Calculated properties

Calculations on a single F atom inserted into amorphous Ti42C17N41 (mean value for the set of cells) with r2SCAN on a learned potential's geometries (remark: a learned potential made the glass) yield a ⟨a⟩ along the easiest percolating path of 1.5 Å.